DFT (r2SCAN) run on Sc4SiTe3 (I4/mmm) finished: worst-axis resistivity scaling figure of merit ρ_0 × λ = 43.1 ×10⁻¹⁶ Ω m²
DFT (r2SCAN) run on TiNbCr (Imma) finished: worst-axis resistivity scaling figure of merit ρ_0 × λ = 27.0 ×10⁻¹⁶ Ω m²
DFT (r2SCAN) run on ordered Sn0.5Ge0.5S (Pmm2) finished: worst-axis resistivity scaling figure of merit ρ_0 × λ = 549 ×10⁻¹⁶ Ω m²
r2SCAN+rVV10 run on Bi2PtBa (Cmcm) finished: worst-axis resistivity scaling figure of merit ρ_0 × λ = 59.4 ×10⁻¹⁶ Ω m²
DFT (r2SCAN) run on Al3AgCu4La2 (P-4m2) finished: worst-axis resistivity scaling figure of merit ρ_0 × λ = 21.6 ×10⁻¹⁶ Ω m²
DFT (r2SCAN) run on SnAgNd (P6_3mc) finished: worst-axis resistivity scaling figure of merit ρ_0 × λ = 164 ×10⁻¹⁶ Ω m²
r2SCAN+rVV10 run on Sn3AgTe4 (P2/c) finished: worst-axis resistivity scaling figure of merit ρ_0 × λ = 27.1 ×10⁻¹⁶ Ω m²
DFT (r2SCAN) run on Ba4Pt3Ag (Pmm2) finished: worst-axis resistivity scaling figure of merit ρ_0 × λ = 45.2 ×10⁻¹⁶ Ω m²